{"compound": "Zr substituting for Cu at the (112)[1-10] symmetric tilt grain boundary in θ-CuAl2", "system": "one solute atom per 0.83 nm²", "method": "RPBE", "remark": "not checked against measurements; may depend strongly on the coverage; the fracture surfaces are metastable", "Rice-Wang change in the work of separation per solute atom (negative if embrittling) (solute left where the cleavage finds it) [eV]": 0.34}
{"compound": "amorphous SiO2 with 1.4 free OH per nm²", "system": "reaction Si* + Hhfac(g) → Si(hfac)* + H* (on O) at a top Si atom (originally bonded to 4 O), 1.45 nm² cell", "method": "ωB97M-V//r2SCAN+rVV10", "remark": "not checked against measurements; a state may be metastable; another Si also takes a fifth neighbour, which the equation doesn't show; one patch of a glass that a learned potential made; the site is in a strained three-membered ring; the surface is metastable, as it has a lower form", "reaction energy of the ligand's uptake [eV]": -1.64}
{"compound": "hydroxylated monoclinic HfO2(-111), with 2.3 terminal OH and 2.3 bridging OH per nm²", "system": "reaction O-AlMe2* + H2O → O-AlMe(OH)* + CH4 (co-reactant's ligand exchange; following O-H* + AlMe3 → O-AlMe2* + CH4; the grafted Al is bonded to one O and one OH of the surface), 1.31 nm² cell", "method": "transition-state theory on rev-vdW-DF2//r2SCAN+rVV10", "remark": "r2SCAN+rVV10 missed its lab check on barriers; a higher saddle may lie on the way; the barrier may be largely the molecule's release from another site", "log10 of the rate of crossing the barrier in s⁻¹ (from the gas at 1 Torr, per free site, 400 °C)": 4.7, "log10 of the rate constant of crossing the barrier in s⁻¹ (from the adsorbed state, 100 °C)": 1.7, "log10 of the rate constant of crossing the barrier in s⁻¹ (from the adsorbed state, 200 °C)": 4.1, "log10 of the rate constant of crossing the barrier in s⁻¹ (from the adsorbed state, 300 °C)": 5.7, "log10 of the rate constant of crossing the barrier in s⁻¹ (from the adsorbed state, 400 °C)": 6.8}
{"compound": "Mg at the bcc W Σ9 (114)[1-10] symmetric tilt GB", "system": "one impurity atom per 0.85 nm²", "method": "DFT (r2SCAN)", "remark": "not checked against measurements", "free-surface segregation energy from a substitutional site in bulk W (negative if bound) (solute at its most stable site on either fracture surface) [eV]": -2.75}
{"compound": "uncovered amorphous InGaZnO4", "system": "band of the umbrella of CH3 bonded to two Zn (mixed with the umbrella of CH3 bonded to Ga; one mode per cell) at the reacting site after the step AlMe2* → AlMe* + Me* (earlier: AlMe3 monomer dissociates at its bond to Me), computational cell 1.2 nm² in area", "method": "r2SCAN+rVV10", "remark": "one small patch, and a learned potential made the glass; the product may have lower forms", "share of the named motion in the band [%]": 65}
{"compound": "(2×1)-reconstructed Si(100) surface with each dimer atom capped by a single H", "system": "band of the umbrella of CH3 bonded to Si (3 modes per cell) at the reacting site after the step Si-H* + SiMe3Cl → Si-SiMe3* + HCl, computational cell 1.2 nm² in area", "method": "DFT (PBEsol)", "remark": "not checked against measurements; the product may have lower forms", "infrared intensity (per cell, field normal to the surface) [km/mol]": 4.4}
{"compound": "Si4O5N2 in non-crystalline form", "system": "reaction Si-O + H2 → Si-H + H-O of one molecule with one Si-O bond, arithmetic mean across 3 typical bonds", "method": "r2SCAN on r2SCAN+rVV10 geometries", "remark": "the same calculation in r2SCAN+rVV10 missed its lab check on reaction energies; a learned potential made the glass; at some sites the attacked bond doesn't fully break", "reaction energy (from the free gas and the empty glass, negative if favourable) [eV]": 2.15}
{"compound": "gas-phase reaction Co(tmeda)Cl2 + AlH(CH3)2 → CoH(tmeda)Cl + Al(CH3)2Cl", "system": "tmeda: tetramethylethylenediamine", "method": "collision-limit rate theory on ωB97M-V//ωB97X-D3(BJ)", "remark": "not checked against measurements; no saddle was found, and the real rate may be far lower", "log10 of an upper bound on the rate constant in cm³ molecule⁻¹ s⁻¹ (100 °C, high-pressure limit)": -10.2, "log10 of an upper bound on the rate constant in cm³ molecule⁻¹ s⁻¹ (200 °C, high-pressure limit)": -9.9, "log10 of an upper bound on the rate constant in cm³ molecule⁻¹ s⁻¹ (300 °C, high-pressure limit)": -9.8, "log10 of an upper bound on the rate constant in cm³ molecule⁻¹ s⁻¹ (400 °C, high-pressure limit)": -9.7}
{"compound": "4H-SiC", "space_group": "P63mc", "system": "P on Si's site next to vanadium (V, which isn't a vacancy) on Si's site, 4H polytype, charge 0, C1 symmetry, local vibrational mode: the only one, mostly of atoms other than the defect's P, in a phonon gap", "method": "RPBE at r2SCAN's lattice", "remark": "its lab check passed, but had no case like this", "harmonic wavenumber [cm-1]": 661}
{"compound": "Ge(100)-(2×1) with every dimer capped by one OH and one H, the OH groups aligned on one side of the row", "system": "Si atom (in C4H12NSi; bonded to 2 H and N, and to O of the surface) of the adsorbed product of the step O-H* + SiH2(NEt2)2 → O-SiH2(NEt2)* + HNEt2, surface concentration Γ = 0.78 nm⁻²", "method": "PBEsol ΔSCF on r2SCAN+rVV10 geometries", "remark": "not checked against measurements; the product may have lower forms", "core-level Si 2p3/2 binding-energy shift (relative to Si bonded to 2 H and 2 N in gaseous SiH2(NEt2)2) [eV]": -0.30}
{"compound": "bixbyite Dy2O3", "system": "interstitial iron", "method": "DD-RSH-CAM", "remark": "a lower state may be missing; a charge may not be stable; the carriers may be the host's own; this method missed its lab check", "highest stable charge [e]": 4}
{"compound": "dissociation of adsorbed HCOOH into adsorbed CHOH and O on Cl-precovered Ru(0001) (5.9 Cl atoms per nm²)", "system": "slab area 1.02 × 10⁻¹⁴ cm² per cell", "method": "RPBE//rev-vdW-DF2", "remark": "an adsorbed state may be short-lived", "reverse activation barrier from the separately adsorbed products [eV]": 0.85}